## indium zinc oxide (amorphous, 1 In per 2 Zn), O atom (bonded to 1 In and 3 Zn; to 1 In and 2 Zn without the defect; 3.52 Å from the defect) at an O vacancy (charge +2; the missing O was bonded to 2 In and 2 Zn; nearest metals In at 2.4 Å, In at 2.4 Å, Zn at 2.5 Å, Zn at 2.5 Å and Zn at 2.8 Å)
r2SCAN meta-GGA results
remark: such values missed their lab check; a learned potential made the glass; includes a lasting rearrangement of the glass
electric quadrupole coupling constant C_Q of the O-17 nucleus: 4.01 MHz
asymmetry η_Q of the quadrupole coupling tensor: 0.30

## 4H-SiC in P63mc, Al on Si's site next to Si on C's site, in its lowest form at each charge
HSE06 hybrid DFT results
remark: the pair may not be bound; not checked against measurements
lowest eigenvalue of the elastic dipole tensor in charge state -1, with the Fermi level at the VBM (positive for lattice expansion): 26.9 eV
second-largest principal value of the elastic dipole tensor P_ij at q = -1 with the Fermi level at the valence band edge (positive sign for expansion): 26.9 eV
maximum eigenvalue of the elastic dipole tensor P_ij for q = -1 and E_F = E_VBM (positive = expansive): 27.1 eV

## ruthenium (10-10) surface, bare before adsorption, with 2.2 × 10¹⁴ N atoms/cm² adsorbed, lateral cell area of 0.92 nm²
r2SCAN+rVV10 results
remark: from a provisional projection; r2SCAN+rVV10's magnetism here may be an artefact
initial mean ICOHP of intact Ru–Ru backbonds, surface Ru later bonded to 1 added N: -1.61 eV
mean ICOHP of remaining ruthenium–ruthenium back bonds after the modification at surface Ru attached to 1 added N: -1.39 eV

## vanadium on Mo's site beside O on Te's site in free-standing monolayer 2H-MoTe2
r2SCAN+rVV10+SOC results
remark: such values missed their lab check
charge-state transition level (+/0) referenced to the VBM: -0.29 eV
charge-state transition level (+/0) under the CBM: 1.33 eV
Fermi-level position of the +1/0 charge-state transition, with the vacuum level as zero: -5.23 eV
charge-state transition level (0/-) referenced to the VBM: 0.42 eV
charge-state transition level (0/-) under the CBM: 0.62 eV
Fermi-level position of the 0/-1 charge-state transition, with the vacuum level as zero: -4.53 eV

## bare rutile TiO2(110), ordered monolayer of the sulfonic acid C4H10O3S (R-SO3H → RSO3* + H*, R = butyl, H* on a surface anion), 2.61 molecules per nm², 1 per cell
BEEF-vdW on rev-vdW-DF2 geometries results
remark: not checked against measurements; sensitive to the slab's thickness
grafting energy per molecule from the vapour onto the ungrafted surface (favourable when negative): -1.78 eV

## zinc blende InP, P vacancy next to In-site Si (V_P–Si_In), charge +1, Cs symmetry, local vibrational mode: the 2nd highest of 5
r2SCAN meta-GGA results
²⁸Si→³⁰Si isotope shift of the harmonic frequency for the defect's Si atom: -8.1 cm^-1

## CH2CHCCH* dissociation to CHCHCCH* + H* at the (100) surface of rhodium
harmonic transition-state theory on optB88-vdW//rev-vdW-DF2 results
remark: the same calculation in rev-vdW-DF2 missed its lab check on barriers
decadic logarithm of the forward rate coefficient in s⁻¹ at 200 °C: 9.5
decadic logarithm of the forward rate coefficient in s⁻¹ at 300 °C: 10.2
decadic logarithm of the forward rate coefficient in s⁻¹ at 400 °C: 10.6
lg(k_rev/s⁻¹) at 300 °C, site-normalised, unit coverages: 8.5
log10 of the reaction probability per incident gas molecule at 300 °C: 0.0

## indium zinc oxide (amorphous, 1 In per 5 Zn), Zn atom (bonded to 5 O; to 4 O without the defect; 3.73 Å from the defect) at interstitial H (charge +1; as a hydroxyl; nearest metals Zn at 2.3 Å, Zn at 2.4 Å, Zn at 2.5 Å, Zn at 2.5 Å and Zn at 2.8 Å)
r2SCAN meta-GGA results
remark: not checked against measurements; a learned potential made the glass; without the cell's charged background, about 0.2 eV higher per unit of positive charge; with the core hole its sign may differ
Zn 1s binding energy shift in the initial-state approximation, relative to the Zn mean in the pristine film: -0.04 eV
initial-state contribution to the Zn 1s binding energy shift, referenced to the same atom with no defect present: 0.03 eV

## wurtzite GaN in P6_3mc, Ga-site Si next to Ga-site Mn (Si_Ga–Mn_Ga), charge +1, spin 2, about Cs symmetry, nucleus: Ga with 4 N at 1.94 to 1.95 Å, 3.2 Å from the atom with the most spin, mean of 2 alike
HSE06 hybrid DFT results
remark: the isotropic part lacks core polarization
⁶⁹Ga isotropic hyperfine coupling: 16.6 MHz
b(⁶⁹Ga) (axial hf term, A∥ = a + 2b): 1.26 MHz

## clean GaAs(110) surface, etch step *Ga + *AsH2 + HF(g) → *Ga-F + AsH3(g) (HF turning AsH2 into AsH3; once the site has reacted with 2 HF), periodic slab with a lateral area of 1.35 nm²
r2SCAN+rVV10 results
remark: not checked against measurements
ΔE‡ relative to the adsorbed reactants: 0.08 eV
TS energy relative to isolated reactants: -0.41 eV
activation energy of the reverse reaction starting from the adsorbed products: 0.43 eV

## bixbyite Y2O3, Y-site Si next to Y-site Ge (Si_Y–Ge_Y), ground-state structure at each charge state q
r2SCAN meta-GGA results
remark: not checked against measurements
relaxation volume (charge state +2, electron reservoir at the VBM): -23.1 Å³
relaxation volume in charge state +2 with the Fermi level at the conduction band minimum: -14.4 Å³
minimum dE_f/dε over defect orientations for biaxial tensile strain in the (001) plane, q = +2, E_F at the VBM: 104 meV/%
maximum dE_f/dε over defect orientations for biaxial tensile strain in the (001) plane, q = +2, E_F at the VBM: 300 meV/%
strain sensitivity of the defect formation energy under [110] uniaxial tensile stress, signed minimum over orientations (q = +2, Fermi level at VBM): -14 meV/%
max. dE_f/dε over orientations (uniaxial stress ∥ [110], tensile ε > 0, q = +2, E_F = E_VBM): 136 meV/%

## hydrogen-terminated silicon (110) with one Si-H bond per top-layer atom, etch step H2O2(g) → H2O (near the surface, with no covalent bond to it) + O (on the site's own Si and its neighbour Si), with the surface's Si-Si (the named bond) parted (the first reaction of H2O2 near the Si-Si chain bond of (*Si)(*SiH)2SiF), periodic slab with a lateral area of 1.25 nm²
rev-vdW-DF2//r2SCAN+rVV10 results
remark: not checked against measurements
energy of adsorption before reaction (negative = favourable): -0.26 eV
energy change on forming the product from the separated reactants: -4.75 eV

## solid Lu(hmds)(C5Me5)2, molecular solid, P-3, 6 f.u. per primitive cell, assumed isostructural with the lanthanum analogue
PBE0-D4//rev-vdW-DF2 results
remark: the same calculation in rev-vdW-DF2 missed its lab check on differences between like compounds
static sublimation energy without vibrational contributions: 118.6 kJ/mol
estimated sublimation enthalpy ΔH_sub at 298 K (static ΔE_sub − 2RT): 113.6 kJ/mol
D4 dispersion correction to the static sublimation energy: 146.4 kJ/mol

## clean β-Ga2O3(010) surface, C atom (in C4H10Al; bonded to 3 H and C; 2.5 Å above the adsorbate-free surface's top heavy atom) of reacted AlEt3 (split into C4H10Al (on Ga and O) and C2H5 (on Ga)), surface coverage 0.73 nm⁻²
HSE06 ΔSCF on r2SCAN+rVV10 geometries results
remark: not checked against measurements; the surface is metastable, as it has a lower form; other products may be lower
C 1s chemical shift ΔE_b against C with 3 H and one C as neighbours in a free triethylaluminium (TEAl) molecule: -0.28 eV

## La2O3 glass, reaction La-O + NH3 → La-NH2 + H-O of one molecule with one La-O bond, attack at the La of one LaO7 unit, on a typical 2.46 Å bond whose leaving O is shared by 4 La at 104°, 106° and 135° to it
transition-state theory on r2SCAN+rVV10 results
remark: not checked against measurements; a learned potential made the glass; other bonds change too; the search is unsure in glasses with a metal; includes the molecule's move from another atom, where it may react more easily; the attacked bond doesn't fully break; no tunnelling or back reaction
log₁₀ of the elementary-step rate constant in s⁻¹ once the molecule has reached the bond, at 400 °C: 5.6
log₁₀ of the elementary-step rate constant in s⁻¹ once the molecule has reached the bond, at 900 °C: 9.0

## amorphous oxide with a metal composition of In:Ga:Zn = 1:4:1, Ga atom (bonded to 4 O; 3.35 Å from the defect) at an O vacancy with one H 2.0 Å away (charge -1; as H on metal; the missing O was bonded to 1 In and 2 Ga; the metals nearest to the vacant site are Ga at 1.5 Å, In at 1.6 Å, Ga at 2.3 Å, Ga at 3.3 Å and Zn at 3.6 Å)
HSE06 on r2SCAN geometries results
remark: such values missed their lab check; a learned potential made the glass; metals trap two of the electrons, and in HSE06 such forms are almost never as stable as charge +1; the sign means little, as η is near 1
⁷¹Ga C_Q: 14.8 MHz